DFT results

Cleavage through a sheet of Pd on Rh sites in the (111) plane of Rh [Fm-3m] (4.0 Pd per nm² or 1 per 4 primitive cells of the plane, neutral cell, cut between atomic planes 2.19 Å apart, with Pd on the relaxed surface after cleaving) was studied in DFT (r2SCAN) (remark: r2SCAN probably overstates the clean faces' magnetism), where its WF (of the face with Pd) equals 5.1 eV.

Within DFT (PBEsol), a 2-ML-thick Ni film grown pseudomorphically on Ru(0001) (remark: the added element's arrangement is assumed) is found to have a WF of 5.0 eV.